Computed values

a collision-limit estimate on ωB97M(2)//PBE0-D3(BJ) with Lindemann falloff run on gas-phase reaction Cu(P(CH3)3)(acac) → Cu(P(CH3)3) + acac, acac: acetylacetonate (remark: not checked against measurements) finished: log₁₀ kub (s⁻¹), upper bound at T = 300 °C and p(N₂) = 100 Pa = -20.0